Simulation summary

Calculations on Al₂Ru (space group Fddd) ((001) in-plane biaxial strain of -1%) with DFT (r2SCAN) (remark: doubtful: the gap is so narrow that the bands may be crossed or inverted) yield a computed direct band gap of 1.347 eV.
With hybrid DFT (HSE06), we obtain for BaSiO3 (space group P212121) (-2.4% biaxial strain in the (100) plane) a computed direct band gap of 6.551 eV.
With HSE03, we obtain for InAlCuAgS₄ (space group I-4) a computed direct band gap of 1.517 eV.
With r2SCAN+D3(BJ), we obtain for C₄H₆ (space group C2/m) ((001) in-plane biaxial strain of -2.25%) a computed direct band gap of 5.239 eV.
Calculations on C₆H₁₀ClNPbS₂ (space group P-1) with HSE06+D3 yield a computed direct band gap of 4.213 eV.
Calculations on TaNaO₃ (space group Cmcm) with hybrid DFT (HSE06) yield a computed direct band gap of 3.915 eV. In experiments on TaNaO3 (orthorhombic, Pnma), the band gap is 4.1 eV (direct).
Calculations on delafossite LaCuO2 (space group R-3m) with hybrid DFT (HSE06) yield a computed direct band gap of 3.969 eV and a harmonic mean of the directional hole effective masses of 3.017 m_0.
With RS-DDH, we obtain for C₁₈H₄Cl₄As₄S₄ (space group P-1) (at 2 GPa) a computed direct band gap of 2.005 eV.
With HSE12s, we obtain for Cu₂BaO₄ (space group I4₁/a) a computed direct band gap of 2.403 eV.
Calculations on Ca2ZrO4 (space group I4/mmm) with GW (G0W0 from r2SCAN) yield a computed direct band gap of 5.520 eV.
Calculations on C₈H₁₀ (space group P2₁/c) (at 1 GPa) with DSH yield a computed direct band gap of 6.833 eV.
With B3PW91, we obtain for PS₂ (space group C2/m) (using the AsS₂ cell parameters) a computed direct band gap of 2.417 eV.
Calculations on C₁₂H₁₂N₂Se₂ (space group P-1) (at 3 GPa) with r2SCAN+D3(BJ) yield a computed direct band gap of 2.033 eV.
Calculations on CO2 (space group P42/mnm) (at 4 GPa) with HSE06+D3 (remark: doubtful: two programs disagree under rVV10) yield a computed direct band gap of 9.255 eV.
Calculations on CsSe3 (space group P-1) (+2.4% uniaxial strain along [001], other dimensions held) with DFT (PBEsol) yield a computed direct band gap of 0.848 eV.
With GW (G0W0 from HSE06), we obtain for CaRb₂Se₂O₈ (space group R-3m) a computed direct band gap of 7.711 eV.
With HSE06+D3, we obtain for Lu2S3 (space group R-3m) a computed direct band gap of 3.602 eV and a median ħω of optical transitions of 7.128 eV.
Calculations on Hg₂ZnTe₃ (space group Cmc2₁) with DFT (r2SCAN) yield a computed direct band gap of 0.212 eV.
With HSEsol, we obtain for Ti₂LaKO₆ (space group Amm2) a computed direct band gap of 3.501 eV.
With hybrid DFT (HSE06), we obtain for Zn₆SSeTe₄ (space group P3m1) a computed direct band gap of 1.482 eV.
Calculations on Ga₃InP₂As₂ (space group R3m) with DFT (PBEsol) yield a computed direct band gap of 0.156 eV.
With rVV10, we obtain for C6Cl2P2S4 (space group P21/c) a computed direct band gap of 0.620 eV.
With rSCAN, we obtain for AlAgGeS₄ (space group C2) a computed direct band gap of 1.952 eV.
Calculations on Zn4STe3 (space group P-43m) with PBE0 yield a computed direct band gap of 2.618 eV.